Calculations on Nb₂O₈VW (space group Cmmm, No. 65) with hybrid DFT (HSE06) (remark: not the ground state; doubtful) yield a formation energy of -2.5 eV per atom.
Calculations on TaU₂ (space group I4/mmm, No. 139) with r2SCAN+SOC (remark: doubtful: it includes the strain energy of another functional's geometry) yield a formation energy of 0.2 eV per atom.